First-principles data

Q: What does binary-encounter-Bethe (BEB) theory on Hartree-Fock orbitals with an ωB97M-V threshold give for gaseous CF3SF5 (name: trifluoromethylsulfur pentafluoride) (remark: not checked against measurements; its ionization threshold is unsure)?
A: The electron-impact ionization rate constant (Maxwellian EEDF, T_e = 2 eV) is 9.5e-18 m³/s, the electron-impact ionization rate constant (Maxwellian EEDF, T_e = 3 eV) is 1.9e-16 m³/s, the electron-impact ionization rate constant (Maxwellian EEDF, T_e = 5 eV) is 2.9e-15 m³/s and the electron-impact ionization rate constant (Maxwellian EEDF, T_e = 10 eV) is 3.1e-14 m³/s.

Task: estimate the ωB97M-V//r²SCAN+rVV10 result for the reaction O-H* + SiMe3(NC4H8) → O-SiMe3* + pyrrolidine (first ligand exchange) on hydroxylated α-Al₂O₃ substrate, (0001) face, bridging OH site density 15.3 nm⁻² (slab model with a 1.37 nm² lateral cell) (remark: not checked against measurements).
Answer: E_ads of the unreacted molecule (negative = bound) -0.97 eV, E(separated products) − E(separated reactants) -0.55 eV, reaction energy excluding product desorption (separated reactants to adsorbed products) -1.03 eV and desorption energy of the volatile product 0.48 eV

Task: estimate the ωB97M-V/C-PCM//B3LYP-D4 result for the reaction of CH₃C(O)OOH with SiHF₂(SiH₃) in water to give CH₃COOH and SiHF₂(OSiH₃) (1 M in pure H2O, no dissociation, no explicit solvent waters) (remark: checked against only a few measurements).
Answer: Δ_rG(25 °C) -556.1 kJ/mol

Task: estimate the DD-PBE0 result for a +2 charged peroxide defect (self-trapped holes) in amorphous InGaZnO₄ with a low density of 5.53 g cm⁻³ (localized within a few Å of an O site at the valence band maximum, originally coordinated by two Zn (1.89, 1.91 Å) and one In (2.13 Å)) (remark: a learned potential made the glass; not checked against measurements, and a related check on crystals missed; a single hole may be bound too weakly; one site in one model).
Answer: U_eff -0.03 eV